First-principles data

Crystal	Symmetry	Method	Hydrogenic donor ionization energy E_D [meV]	Effective donor Bohr radius a_D [Å]	Static relative permittivity ε_r screening a point charge
ordered ZnSe0.8S0.2	R3m	r²SCAN+rVV10	24.0	32.5	9.2
ordered CdTe0.75Se0.25	Pmm2	r²SCAN+rVV10	11.6	59.0	10.5
Mg2GeSiN4	Pmn21	r2SCAN	68.4	12.4	8.4
ordered In0.75Al0.25P	P-43m	r2SCAN	14.4	42.8	11.7
LuWN3	R3c	r2SCAN	4.9	29.2	49.6